First-principles data

PBEsol+D3(BJ) run on Hg2Te2Se3S (Cm), +0.75% biaxial strain in the (001) plane finished: theoretical smallest direct gap = 0.474 eV
PET-MAD-S 1.6+D3(BJ) (machine-learned potential) run on CsRb3TeHI (Imm2) finished: transverse speed of sound in a polycrystal = 1.386 km/s, elastic Debye temperature = 132.9 K
MS2 run on AgP2 (P21/c) finished: theoretical smallest direct gap = 0.952 eV
HSE06 hybrid DFT run on ordered Mg0.2Cd0.4Zn0.4Se (R3m), in the unit cell of MgCd2Zn2S5 finished: theoretical band gap = 2.35 eV